First-principles data

Ti2Au (space group I4/mmm) / HSE06 (remark: doubtful: it includes the strain energy of another functional's geometry) / enthalpy of formation: -0.36 eV atom⁻¹
LiLaS2 (space group R-3m) / r2SCAN / enthalpy of formation: -2.11 eV atom⁻¹